DFT results

crystal; system; theory; remark; energy of reaction with all species adsorbed separately [eV]
surface reaction BH(ads) → B(ads) + H(ads) on Mo(110); -; RPBE//rev-vdW-DF2; not checked against measurements; 0.01
CH2C(O)CHC(CH2)O(a) → CH2C(O)CHC(CH)O(a) + H(a) on the Ru(0001) surface with a preadsorbed oxygen density of 3.9 atoms/nm²; simulation cell of 1.02 nm² in the surface plane; RPBE//rev-vdW-DF2; not checked against measurements; 1.15